optB88-vdW//rev-vdW-DF2 gives cyclo[CH(SiCl3)CHCHCHCH] adsorbed on Si-terminated TaSi2(10-12) (remark: the same calculation in rev-vdW-DF2 missed its lab check) an adsorption energy (negative if bound) of -1.28 eV and a formation energy (against HCl(g), SiH4(g), CH4(g) and H2(g)) of 2.04 eV.

DFT-PBEsol predicts that the band of the O-H stretch of hydrogen-bonded OH bonded to two Hf (the highest in wavenumber of 3 such; one mode per cell) at the reacting site after the step (O)2HfCl2* + H2O → (O)2HfCl(OH)* + HCl (earlier: HfCl4 binds at O-H and loses Cl as HCl, then the grafted group loses Cl as HCl to another O-H) on hydroxylated (1̄11) surface of monoclinic HfO₂ with 2.3 terminal OH/nm² and 2.3 bridging OH/nm² (cell covering 1.3 square nanometres) (remark: such values missed their lab check in r2SCAN+rVV10; the product may have lower forms) has a harmonic wavenumber of 3180 cm-1.

hybrid DFT (HSE06) gives a vacancy of N in free-standing monolayer h-BN (remark: such sites, shapes and spins missed their lab check) a net spin moment (charge +1) of 0.0 μB, a net spin moment (charge 0) of 1 μB and a net spin moment (charge -1) of 0.0 μB.

r2SCAN ΔSCF on r2SCAN+rVV10 geometries gives a C atom (in C2H6N; bonded to 3 H and N; C-N 1.47 Å) of the adsorbed product of the step Hf(NMe2)4 → Hf(NMe2)3* + NMe2* on bare (101̄0) face of AlN (areal coverage of 1.08 per square nanometer) (remark: its lab check passed, but had no case like this; the product may have lower forms) a core-level C 1s binding energy (from the vacuum level of the adsorbate-free surface, calibrated to one measured line) of 289.97 eV.

r2SCAN+rVV10 gives Sc-doped monoclinic Hf₀.₅Zr₀.₅O₂ (P21/c) with Sc on 12.5% of cation sites and charge-compensating vacancies on 3.12% of O sites (in-plane cell vectors of the polar phase's (001) plane scaled by 0% biaxial strain, own orientation of lowest energy, one special quasi-random Hf₁₄Zr₁₄Sc₄O₆₂ cell) a density of 7.479 g/cm³ and an effective polar phonon frequency of 353 cm-1.

ωB97M-V//ωB97X-D3(BJ) predicts that gaseous AlMe2(NH2) (name: amidodimethylaluminium) has a change in the cation's energy on relaxing from the neutral's geometry of -0.65 eV.

transition-state theory on optB88-vdW//r2SCAN+rVV10 (no better than guessing on published processes) predicts that the initial uptake of MoCl5 after the inhibitor 3-hexyne (100 Pa; a full layer wherever it stays) on bare Mo(110) versus amorphous SiO2 with 4.1 OH per nm² (precursor at 10 Pa) (remark: r2SCAN+rVV10 missed its lab check on sticking probabilities; first steps on ideal surfaces, not a film's selectivity; one patch of a glass that a learned potential made; the limits are for a further step that takes 1 s or no time; the slab has a lower form; this approach missed its lab check on selectivity; uptake on Mo(110) is rough; uptake on SiO2 may be too low) has a lower limit of log10 of the uptake rate on Mo(110) over that on SiO2 (400 °C) of -4.2, a lower limit of log10 of the uptake rate on Mo(110) over that on SiO2 (550 °C) of -6.1, a upper limit of log10 of the uptake rate on Mo(110) over that on SiO2 (400 °C) of 0.3 and a upper limit of log10 of the uptake rate on Mo(110) over that on SiO2 (550 °C) of 0.6.

LC-ωPBE-D3(BJ)/SMD//B3LYP-D4 gives the aqueous cleavage of the Si-Si bond of Si(OH)-Si at a corner of a ten-atom cage cut from silicon and capped with H, as on a (111) face (a cluster model of silicon) by HF (3 extra explicit H2O, [etchant] = 1 M, associative pathway) (remark: this method missed its lab check; rough, as its top isn't a saddle) a Gibbs energy barrier at 25 °C (largest rise from the reactants or any minimum reached first) of 109.0 kJ/mol and a log10 of the Eyring rate per bond in s⁻¹ (25 °C, 1 mol/L of etchant) of -6.3.

PBEsol on r2SCAN geometries gives Cu dissolved interstitially in a-SiCN:H with 21% H (charge q = +2, E_F − E_VBM = E_g/2, mean of the per-cell minimum-energy sites) (remark: not checked against measurements; the glass is a bond-switching model; the guest binds to a flaw of the glass in some cells; an electronic state is unsure; the glass settled further in some cells) a solution energy (against bulk Cu) of 3.00 eV and a solution energy (against a free Cu atom) of -1.08 eV.

ωB97M-V//ωB97X-D3(BJ) gives the gas-phase reaction Ni(O₂CH)⁻ → Ni⁻ + O₂CH (remark: not checked against measurements; a ground state's spin is unsure) a dissociation energy at 0 K of 3.95 eV.

HSE06 on r2SCAN+rVV10 geometries predicts that a free-standing (011) film of 8 cation layers cut from polar orthorhombic (Pca21) ZrO2 (polar axis c, with 1 × (O replaced by N on the positive face and O replaced by F on the negative face) per 38 Å² cell) (remark: not checked against measurements) has a surface energy (mean of both faces, relative to the crystal and free HF and NH3 and H2O at 0 K) of 1.58 J/m², an energy relative to the bulk monoclinic (P21/c) phase and free HF and NH3 and H2O at 0 K of 530.1 meV per cation, an energy of the crystal that it was cut from relative to the bulk monoclinic (P21/c) phase of 62.7 meV per cation and a vacuum level at the polarization's positive face minus that at its negative face of 0.02 eV.

rev-vdW-DF2//r2SCAN+rVV10 gives the reaction Si2H6(g) → SiH3* + SiH3* (dissociative adsorption; SiH3 goes to the Si atom and SiH3 to the Ge atom) at two neighbouring rebonded atoms at a step's foot (bare Si and bare Ge) on Si(001)-(2×1):H surface with SB steps of the rebonded type, bare only at the reaction site (cell cross-section 4.73 nm² parallel to the surface) (remark: r2SCAN+rVV10 missed its lab check on barriers) an activation barrier (from the adsorbed state) of 0.37 eV, a transition-state energy (relative to the separated reactants) of -0.35 eV and a reverse barrier of 2.11 eV.

rev-vdW-DF2 predicts that the ZrSi₂ (130) surface (Cmcm) (outer planes as cut: Si/Zr/Si/Si at depths of 0.0/0.2/0.3/1.2 Å, axes: 3.7 × 14.8 × 3.7 Å) (remark: not checked against measurements) has a surface energy of 1.74 J/m².

r2SCAN+rVV10 predicts that Al₀.₆₇Sc₀.₃₃N:B (8.33 cat%), layered hexagonal structure with the layers fixed flat (fully relaxed Al₂₈Sc₁₆B₄N₄₈ supercell, one special quasi-random structure) has an effective coordination number of Al of 4.1, a mean bond length of Al of 1.944 Å, an effective coordination number of Sc of 4.6, a mean bond length of Sc of 2.107 Å, an effective coordination number of B of 2.7 and a mean bond length of B of 1.497 Å.

r2SCAN+rVV10 predicts that tetragonal (P42/nmc) Hf0.5Zr0.5O2 with Nb on 12.5% of the cation sites and compensating vacancies on 3.12% of the cation sites (stress-free, one quasi-random Zr14Hf13Nb4O64 cell) (remark: the tetragonal cell is distorted, and is tetragonal only on average) has an effective coordination number of Nb of 5.3, a mean bond length of Nb of 1.968 Å, an effective coordination number of Hf of 6.9, a mean bond length of Hf of 2.144 Å, an effective coordination number of Zr of 6.4 and a mean bond length of Zr of 2.136 Å.

HSE06 on r2SCAN geometries gives an In atom (bonded to 5 O and 1 H; to 5 O without the defect; 1.90 Å from the defect) at interstitial H (charge -1; as H on metal; nearest metals In at 1.8 Å, In at 1.9 Å, Ga at 3.1 Å, Ga at 3.3 Å and In at 3.3 Å) in non-crystalline In–Ga–Zn oxide with [In]:[Ga]:[Zn] = 10:1:1 (remark: such values missed their lab check, which had only other elements; a learned potential made the glass; usually not the lowest form at this charge; includes a lasting rearrangement of the glass) a quadrupole coupling C_Q of ¹¹⁵In of 153 MHz.

r2SCAN ΔSCF on r2SCAN+rVV10 geometries gives a surface Si atom (bonded to 3 Si, and to Se of the adsorbate; 0.3 Å below the adsorbate-free surface's top heavy atom) beside reacted H2Se (split into HSe (on Si) and H (on Si)) on bare (100)-oriented silicon surface with asymmetric dimers in a primitive (2×2) pattern (areal coverage of 0.85 per square nanometer) (remark: its lab check passed, but had no case like this; other products may be lower) a core-level Si 2p3/2 binding energy (from the vacuum level of the adsorbate-free surface, calibrated to one measured line) of 104.51 eV, a core-level Si 2p3/2 binding-energy shift (relative to the substrate's own line) of 0.26 eV, an initial-state part of the Si 2p3/2 shift (relative to the substrate's own line) of 0.20 eV and a final-state (screening) part of the Si 2p3/2 shift (relative to the substrate's own line) of 0.06 eV.

HISS predicts that a N antisite on the Si site in β-Si₃N₄ (spin state with total moment 1 μB for defect charge 0 and 0 μB for defect charge -1, metastable form of the defect at charge 0) (remark: such barriers missed their lab check, and real ones can be far lower) has a Marcus capture barrier (hole capture at charge -1) of 0.39 eV.

optB88-vdW//rev-vdW-DF2 predicts that Hdmap adsorbed on Cu(111) (Hdmap: 1-dimethylamino-2-propanol) (remark: the same calculation in rev-vdW-DF2 missed its lab check on binding energies) has a harmonic free energy of adsorption at 10 Pa (200 °C) of 0.38 eV, a harmonic free energy of adsorption at 10 Pa (300 °C) of 0.65 eV and a harmonic free energy of adsorption at 10 Pa (400 °C) of 0.91 eV.

r2SCAN with HSE06 band edges + a polaron self-interaction correction gives interstitial Li in zircon (ZrSiO₄) (under the most favourable growth conditions for the dopant, Δμ_Li = -1.23 eV relative to the elemental phase) (remark: a lower state may be missing; not checked against measurements) a formation energy with Fermi level at valence band top (charge 0) of 1.95 eV.

PBE0-D3(BJ)//ωB97X-D3(BJ) predicts that the neutral Cl loss channel in DEA to gaseous AuCl(C₂H₄) leaving Au(C₂H₄)⁻ as a loosely bound complex (remark: not checked against measurements) has a thermochemical threshold energy at 0 K of 2.83 eV.

ωB97M-V//r2SCAN+rVV10 predicts that (2,4-dimethylpentadienyl)(ethylcyclopentadienyl)ruthenium adsorbed on amorphous SiO2 with 4.1 OH per nm² (1.45 nm² cell) (remark: not checked against measurements; one patch of a glass that a learned potential made; the slab has a lower form) has a molecular adsorption energy (negative if bound) of -1.32 eV.

DFT-PBEsol predicts that A15 Mo₃Ge (r2SCAN-relaxed structure) has a ballistic conductance per area (across the (001) plane) of 0.808 ×10¹⁵ S/m², a ballistic conductance per area (across the (110) plane) of 0.775 ×10¹⁵ S/m² and a ballistic conductance per area (across the (111) plane) of 0.776 ×10¹⁵ S/m².

DFT (r2SCAN) predicts that polar orthorhombic (Pca21) ZrO2 with Zn on 3.12% of the cation sites and W on 3.12% of the cation sites (stress-free, one quasi-random Zr30ZnWO64 cell) (remark: not checked against measurements) has a mean optical permittivity of 5.08.